DFT results

* CoCuGe₂Hf₂ in P3m1: r2SCAN net moment 0.0 μB/atom
* Ga₂Mg₃Sr in C2/m: r2SCAN net moment 0.0 μB/atom
* HgPr₄Ru in F4̄3m: r2SCAN+rVV10 (remark: 4f moments left out) net moment 0.0 μB/atom
* CsCaFe4P4 in P4/mmm: r2SCAN net moment 0.0 μB/atom
* AlNaTe₂ in I4̄2d: r2SCAN+rVV10 net moment 0.0 μB/atom
* Ge₄SeTe₃ in R3m: r2SCAN+rVV10 net moment 0.0 μB/atom
* GeS₄Si in I4̄: HSE06 net moment 0.0 μB/atom
* BaO₆Se₂Zn in P2₁/c: r2SCAN net moment 0.0 μB/atom
* Co₁₆CuSi₁₅ in Fm3̄m: r2SCAN net moment 0.4 μB/atom
* Ag₄Bi₂O₅ in Pnna: r2SCAN net moment 0.0 μB/atom
* RuSb₃₂Sm₁₆Zn₇ in I4̄2m: r2SCAN+rVV10 (remark: 4f moments left out; the magnetic order is undecided) net moment 0.0 μB/atom
* Sb₂Sn₂Te₅ in P3̄m1: LDA net moment 0.0 μB/atom
* Cs₃STe₂ in C2/m: r2SCAN+rVV10 net moment 0.0 μB/atom
* BaNiAl4 in Cmcm: r2SCAN net moment 0.0 μB/atom
* tau-boride B₆Co₂₀Ti₃: r2SCAN net moment 0.8 μB/atom; vs lab value: B6Co20Ti3 (phase not stated): saturation moment per atom 0.469 μB (4.2 K, at 1.8 T)
* HfRh₂Sn in I4/mmm: r2SCAN net moment 0.0 μB/atom
* Sm2Cu2Cd in P4/mbm: r2SCAN+rVV10 (remark: 4f moments left out) net moment 0.0 μB/atom
* BaCoLa₂O₅ in P4/mbm: r2SCAN net moment 0.3 μB/atom
* CoK₂O₂ in P2₁/c: r2SCAN net moment 0.0 μB/atom
* B₈Ir₈LuY in P4̄m2: r2SCAN net moment 0.0 μB/atom
* Mg₁₈O₂₇TiZn₈ in R3̄m: r2SCAN (remark: the magnetic order is undecided) net moment 0.0 μB/atom
* Ba2ZnWO6 in Fm-3m: r2SCAN+rVV10 net moment 0.0 μB/atom
* Bi₂MgO₆Sn in R3: r2SCAN+rVV10 net moment 0.0 μB/atom
* Ho₃O₆Rh in R3̄: r2SCAN (remark: 4f moments left out) net moment 0.0 μB/atom